First-principles data

Within r2SCAN meta-GGA, an In atom (bonded to 5 O and 1 H; to 6 O without the defect; 1.92 Å from the defect) at an O vacancy holding one H (charge -1; as H on metal; the missing O was bonded to 3 In; nearest metals In at 1.8 Å, In at 1.9 Å, In at 2.2 Å, In at 3.5 Å and In at 3.5 Å) in In$_{2}$O$_{3}$ in the amorphous phase (remark: not checked against measurements; a learned potential made the glass; it may ionize in a larger cell; metals trap two of the electrons, and in HSE06 such forms are almost never as stable as charge +1; without the cell's charged background, about 0.2 eV higher per unit of positive charge; with the core hole its sign may differ) is found to have an In 1s binding energy shift in the initial-state approximation, relative to the In mean in the pristine film of -0.07 eV and an initial-state In 1s core-level binding energy shift relative to the same atom in the defect-free structure of 0.28 eV.

Within PBE0-D3(BJ)//ωB97X-D3(BJ), the vapor-phase elimination of atomic Br from GeBr$_{4}$ to give GeBr$_{3}$ (remark: not checked against measurements) is found to have a bond dissociation energy (BDE) at 0 K of 3.02 eV.

the reaction cyclo[C(CH$_{2}$CH$_{3}$)(SiCl$_{2}$)CHCHCHCH]* → cyclo[C(CH$_{2}$CH$_{3}$)(SiCl)CHCHCHCH]* + Cl* on Si-terminated CoSi$_{2}$(111) was studied in rev-vdW-DF2 (remark: this method missed its lab check), where its intrinsic activation energy of the surface step, from the adsorbed reactant equals 0.30 eV.

Within LAK on r2SCAN geometries, a Ga atom (bonded to 4 O; 2.78 Å from the defect) at interstitial H (charge -1; as a hydroxyl; nearest metals Ga at 2.2 Å, Ga at 2.3 Å, Ga at 2.6 Å, Zn at 2.7 Å and Ga at 2.8 Å) in a-InGaZnO$_{4}$ cooled at a rate of 270 × 10¹² K/s (remark: such values missed their lab check; a learned potential made the glass; metals trap two of the electrons, and in HSE06 such forms are almost never as stable as charge +1; includes a lasting rearrangement of the glass) is found to have a ⁷¹Ga quadrupolar coupling constant C_Q of 27.5 MHz.

a germanium dangling bond with three germanium neighbors after hydrogen addition, close to the interface of Al$_{2}$O$_{3}$ with Ge(001) (0.3 Å into the Ge from interface 1, the upper (001) face of Ge against Al2O3) was studied in HSE06 hybrid DFT (remark: one site in one model), where its net spin magnetic moment in charge state 0 equals 0.00 μB.

the gas-phase reaction SeHI → Se + HI was studied in PBE0-D3(BJ) (remark: not checked against measurements; the products need a change of spin), where its ΔH‡ (298 K), one step equals 218.8 kJ mol⁻¹ and its ΔS‡ (298 K, 1 bar), one step equals 5 J/(mol K).

The reaction HfCp2Me2 → Hf(C5H5)2Me* + Me* (HfCp2Me2 = bis(cyclopentadienyl)dimethylhafnium) at a full inhibitor layer of butanal (bound by butanal → C4H7O* + ½ H2; 4.0 per nm²), less one molecule per cell, on clean (110) facet of W (1.48 nm² cell) was studied in optB88-vdW//r2SCAN+rVV10 (remark: not checked against measurements; other bonds change too; the inhibitors move aside, over an unknown barrier), where its final-state energy with products adsorbed, relative to reactants at infinite separation equals -1.68 eV.

Ge-Si bond breaking by F⁻(aq) in SiGe modeled as a Ge(SiH$_{3}$)$_{2}$F-SiH$_{3}$ cluster (3 further explicit waters, etchant at 1 mol/L, direct path with no adduct) was studied in r2SCAN-D4/SMD//B3LYP-D4 (remark: this method missed its lab check), where its G(reactant complex) − G(separated reactants) at 25 °C equals 24.4 kJ mol⁻¹, its Gibbs energy of the transition state relative to the separated reactants (Ge-F forms, Ge-O forms, Ge-Si breaks and H transfer, 25 °C) equals 135.9 kJ/mol and its Gibbs free energy of the product complex relative to the separated reactants at 25 °C equals 7.7 kJ mol⁻¹.

the appearance of Mo⁺ from gas-phase MoS under electron impact (co-products: S + 2 e⁻) was studied in r2SCAN-D4//ωB97X-D3(BJ) (remark: not checked against measurements), where its thermodynamic threshold (T = 0 K) equals 11.30 eV.

The etch step (*O)SiCl3 + HF(g) → *OH + SiCl3F(g) (HF breaking the last Si-O back bond; once the site has reacted with 2 HCl) on a-SiO$_{2}$ with 4.1 surface OH sites per nm² (at the Si that starts bonded to O at 1.61, Cl at 2.01, Cl at 2.03 and Cl at 2.04 Å, whose 1.61 Å bond breaks, 1.45 nm² cell) was studied in r2SCAN+rVV10 (remark: one patch of a glass that a learned potential made; one site of one small amorphous model; the surface is metastable, as it has a lower form), where its energy of the highest occupied state of the initial slab, referenced to vacuum equals -8.06 eV, its pre-reaction lowest unoccupied energy level of the slab with respect to vacuum equals -1.65 eV, its vacuum-referenced energy of the slab's highest occupied state after reaction and desorption of any volatile product equals -7.97 eV and its vacuum-referenced energy of the slab's lowest unoccupied state after reaction and desorption of any volatile product equals -1.74 eV.

Within ωB97X-D3(BJ), gaseous Si(SiMe3)Cl2⁻ (singlet, anion of: dichloro(trimethylsilyl)silicon) is found to have a central-atom Hirshfeld charge q(Si) of -0.14 e, a Hirshfeld charge on the trimethylsilyl ligand of -0.27 e and a charge on each chlorine atom by Hirshfeld partitioning of -0.29 e.

Mo5Si3 (space group I4/mcm) (stoichiometric crystal) was studied in RPBE + transition-state theory with r2SCAN vibrations (remark: the same calculation in r2SCAN missed its lab check on diffusion in compounds; a lower path may exist), where its E$_{a}$ of Mo net-transport diffusivity (not tracer) at 300 °C, ⊥ c equals 5.16 eV, its log10 of the mass-transport (not tracer) diffusion coefficient of Mo in cm²/s at 100 °C in the basal plane equals -69.1, its log10 of the mass-transport (not tracer) diffusion coefficient of Mo in cm²/s at 300 °C in the basal plane equals -44.9 and its log10 of the mass-transport (not tracer) diffusion coefficient of Mo in cm²/s at 400 °C in the basal plane equals -38.1.

Within scalar-relativistic PBE0, a two-atom system of uncharged C and Zr in free space (lowest electronic state found, relative to the separate atoms) (remark: not checked against measurements) is found to have an interatomic potential at 0.9 Å of 61.67 eV, an interatomic potential at 1 Å of 34.55 eV, an interatomic potential at 1.1 Å of 17.80 eV, an interatomic potential at 1.2 Å of 7.780 eV, an interatomic potential at 1.3 Å of 1.815 eV and an interatomic potential at 1.4 Å of -1.681 eV.

Within ωB97X-D3(BJ), an intermediate in the gas-phase ligand-exchange reaction Ga(C$_{2}$H$_{5}$)$_{3}$ + BH$_{3}$ → GaH(C$_{2}$H$_{5}$)$_{2}$ + BH$_{2}$CH$_{2}$CH$_{3}$ (singlet, with both the old and the new bonds) is found to have an entropy with respect to the infinitely separated reactants (298 K, 1 bar) of -159.9 J/(mol K), a r(Ga–B) for the extra bond linking the two reactants of 2.24 Å, a Mayer bond order (MBO) of the additional Ga–B bond linking the reactants of 0.30 and a Hirshfeld partial charge summed over the first reactant's atoms of 0.27 e.

V_O + H near the interface of a-Al$_{2}$O$_{3}$ on a-InGaZnO$_{4}$ (0.4 Å into the amorphous Al2O3 from interface 2) was studied in r2SCAN meta-GGA (remark: one site in one model; one charge is only metastable; the passivant doesn't stay bonded at the defect; includes a wider rearrangement of the stack; an unsure charge correction; the same calculation in HSE06 missed its lab check), where its (+3/+2) charge transition level above the VBM of amorphous InGaZnO$_{4}$ equals 3.28 eV and its (+3/+1) charge transition level above the VBM of amorphous InGaZnO$_{4}$ equals 2.29 eV.

The reaction AsH3(g) → AsH2* + H* (dissociative adsorption) at the two atoms of one dimer (bare Si and bare Si) on clean Si(001)-2×1, with one Ge atom in the nearest like top site that isn't bonded to the site (2.36 nm² cell) was studied in transition-state theory on rev-vdW-DF2//r2SCAN+rVV10 (remark: r2SCAN+rVV10 missed its lab check on barriers), where its log10[k(800 °C)/s⁻¹], starting from the adsorbed state equals 10.4 and its log10[k(1000 °C)/s⁻¹], starting from the adsorbed state equals 10.7.

Within HSE06 hybrid DFT, V_O + N near the interface of a-HfO$_{2}$ on a-In$_{3}$GaZn$_{2}$O$_{8}$ (6.4 Å into the amorphous In3GaZn2O8 from interface 1) (remark: one site in one model; includes a wider rearrangement of the stack; not checked against measurements) is found to have a binding energy with respect to atomic N (positive = exothermic binding), q = +1 → +1 of 2.96 eV.

A Ga atom (neighbours O at 1.78, 1.80 and 1.86 Å; nearest metal Zn at 2.88 Å; 1.83 Å from the defect) at an O vacancy (charge +1; the missing O was bonded to 1 Ga and 3 Zn; nearest metals Ga at 1.8 Å, Zn at 1.9 Å, Zn at 2.1 Å, Zn at 2.6 Å and Ga at 3.1 Å) in amorphous indium gallium zinc oxide with an atomic ratio of In:Ga:Zn = 1:3:6 was studied in LAK on r2SCAN geometries (remark: not checked against measurements; a learned potential made the glass; the isotropic part lacks core polarization; this form is never the stable one in HSE06), where its isotropic hyperfine coupling a$_{iso}$ of gallium-69 equals 542 MHz, its smallest-magnitude ⁶⁹Ga A-tensor principal value equals 494 MHz, its ⁶⁹Ga hyperfine principal value (intermediate in magnitude) equals 502 MHz and its ⁶⁹Ga hyperfine tensor eigenvalue of greatest magnitude equals 631 MHz.

Within optB88-vdW//rev-vdW-DF2, MoO$_{2}$Cl$_{2}$* dissociation to MoOCl$_{2}$* + O* on CH$_{3}$/Mo(110) with 3.6 CH$_{3}$ species/nm² (1.12 nm² cell) (remark: the same calculation in rev-vdW-DF2 missed its lab check on clean surfaces' barriers) is found to have an E$_{a}$,app (from the gas-phase reactant) of -4.58 eV and a transition-state destabilization relative to the clean surface, both energies referenced to the gas (positive = less stable) of 0.14 eV.

Within LAK on r2SCAN geometries, an O atom (neighbours Ga at 1.83 Å (which has 3 O), Zn at 1.94 Å (4 O), Zn at 1.99 Å (4 O), In at 2.53 Å (5 O); 2.96 Å from the defect) at an O vacancy (charge +1; the missing O was bonded to 1 Ga and 2 Zn; nearest metals Ga at 1.7 Å, Zn at 1.9 Å, Zn at 2.8 Å, Ga at 3.3 Å and Zn at 3.4 Å) in amorphous indium gallium zinc oxide with an atomic ratio of In:Ga:Zn = 1:1:4 (remark: a learned potential made the glass; this form is never the stable one in HSE06) is found to have a site-projected s spin magnetisation (PAW sphere) of 0.003 electrons and a spin-up minus spin-down p occupancy of the atom's PAW sphere of 0.061 electrons.

Within r2SCAN + harmonic transition-state theory, a threefold-coordinated Ge atom with one dangling bond and three Ge neighbours, near the interface between GeO$_{2}$ and Ge(001) (1.5 Å into the Ge from interface 2, total charge +1, reaction: Ge-H + H in a bond of the channel → bare Ge + H2) (remark: one path at one site in one model; the reactants have a lower arrangement; only H's modes are counted; no tunnelling; not checked against measurements) is found to have a KIE (k$_{H}$/k$_{D}$) of the forward reaction at 125 °C of 2.0 and a KIE (k$_{H}$/k$_{D}$) of the forward reaction at 400 °C of 1.7.

Within RPBE on rescaled r2SCAN geometries, a free-standing 0.57 nm diameter [111] nanowire of Ta (space group Im-3m) (4 atoms per repeat) (remark: partly reconstructed from the ideal cut) is found to have a max. site magnetic moment of 0.21 μB, a lowest signed atom-resolved magnetic moment (positive along the largest moment) of 0.06 μB and a Σμ_i over all atoms in the 4-atom cell of 0.54 μB.

Within r2SCAN meta-GGA, a Zn atom (bonded to 5 O; 2.83 Å from the defect) at interstitial H (charge -1; as H on metal; nearest metals Zn at 1.7 Å, Zn at 1.9 Å, Zn at 2.3 Å, Zn at 2.8 Å and Zn at 3.0 Å) in gallium zinc oxide (amorphous, 1 Ga per 1 Zn) (remark: such values missed their lab check; a learned potential made the glass; usually not the lowest form at this charge; includes a lasting rearrangement of the glass) is found to have a C_Q (e²qQ/h) of ⁶⁷Zn of 13.2 MHz and a η$_{Q}$ of 0.23.

Within harmonic transition-state theory on r2SCAN+rVV10//rev-vdW-DF2, the surface reaction SiF$_{2}$I* → SiF$_{2}$* + I* on the Si-terminated PtSi(011) surface (axes b < a < c) (remark: the same calculation in rev-vdW-DF2 missed its lab check on barriers) is found to have a log10(k$_{1}$/s⁻¹), forward step, T = 200 °C of 11.8, a log10(k$_{1}$/s⁻¹), forward step, T = 300 °C of 11.9, a log10(k$_{1}$/s⁻¹), forward step, T = 400 °C of 12.1 and a log10 k$_{b}$ (s⁻¹ per site, unit coverages) at 300 °C of 8.0.

V_N near the Al$_{2}$O$_{3}$/GaN(0001) interface (0.9 Å into the GaN from interface 2, the N face, (000-1), of GaN against Al2O3, at a site bonded to 1 Al + 3 Ga, Fermi level at the VBM of GaN, against N2 molecules) was studied in HISS (remark: one site in one model; not converged with the cell's size; not checked against measurements), where its formation energy of the +3 charge state equals -2.29 eV.

Within ωB97M-V//PBE0-D3(BJ), the gas-phase reaction BH2(OH) → BH + H2O (remark: not checked against measurements) is found to have an enthalpy of reaction at 298 K of 487.9 kJ mol⁻¹, a free energy change ΔG for the reaction at 298 K, 1 bar of 449 kJ mol⁻¹, a free energy change ΔG for the reaction at 500 K, 1 bar of 422 kJ mol⁻¹ and a free energy change ΔG for the reaction at 700 K, 1 bar of 395 kJ mol⁻¹.

P-substituted 4H-SiC (P63mc, 2.78% of Si atoms replaced, dopant density 1.3×10²¹ cm⁻³) (periodic array of neutral dopants, site beside 4 C (quasi-cubic), at the undoped r2SCAN lattice, site symmetry 3m, no spin-orbit coupling) was studied in r2SCAN meta-GGA (remark: the same calculation in HSE06 missed its lab check; another form is close in energy, and other methods may prefer it), where its theoretical bandgap shift of the undoped host with the same number of added electrons and a uniform compensating background equals -0.012 eV, its conductivity effective mass of the undoped host with an equal electron concentration in jellium equals 0.443 mₑ and its unscreened plasma frequency of the undoped host with the same number of electrons in a jellium background equals 2.05 eV.

Randomly distributed Ti vacancies in orthorhombic TiSi$_{2}$ (space group No. 70) (11.9 per 100 lattice sites, or 36% of the Ti sites, atoms at rest, averaged over directions) was studied in PBEsol + Kubo-Greenwood (remark: not checked against measurements), where its ρ$_{0}$ equals 129 μΩ·cm and its residual electrical resistivity normalized by defect concentration equals 11 μΩ cm per % of sites.

atomic S on the Al/Sc-terminated Al3Sc(111) surface (1.1 S atoms/nm², most stable site) was studied in r2SCAN+rVV10 on rescaled rev-vdW-DF2 geometries (remark: the same calculation in rev-vdW-DF2 missed its lab check on pure metals), where its S adsorption energy E$_{ads}$ referenced to gas-phase H$_{2}$S minus H$_{2}$ (negative values are exothermic) equals -2.28 eV.

Within LAK + Boltzmann transport, L10 TiAl(111) under a thin melt-quenched Al2O3 layer (layer of 49 atoms per nm², mean of 2 samples, 111 Å² surface cell) (remark: the same calculation in r2SCAN missed its lab check on pure metals; a learned potential made the layer) is found to have a 1 - p (0 for a specular surface) of 0.899, a thickness-normalized surface resistivity contribution, Δρ·t per surface, thick film, current-direction average of 16.39 μΩ cm nm, a (ρ$_{film}$ − ρ$_{0}$)·t/2 for a thick film with two identical surfaces, j ∥ [1$\bar{1}$0] of 11.91 μΩ cm nm and a (ρ$_{film}$ − ρ$_{0}$)·t/2 for a thick film with two identical surfaces, j ∥ [11$\bar{2}$] of 20.85 μΩ cm nm.

surface-bound MoO$_{2}$Br on silicon-terminated tetragonal MoSi$_{2}$(112) was studied in rev-vdW-DF2 (remark: this method missed its lab check on binding energies; the surface itself rearranges), where its Gibbs adsorption energy within the harmonic approximation at 200 °C and 10 Pa equals -3.39 eV, its Gibbs adsorption energy within the harmonic approximation at 300 °C and 10 Pa equals -3.09 eV and its Gibbs adsorption energy within the harmonic approximation at 400 °C and 10 Pa equals -2.79 eV.

Within r2SCAN+rVV10, the point defect P$_\text{i}$ in cubic AlSb is found to have a d$_{NN}$(P–Al) at q = +1 of 2.23 Å, a d$_{NN}$(P–Al) at q = 0 of 2.32 Å and a d$_{NN}$(P–Al) at q = -1 of 2.26 Å.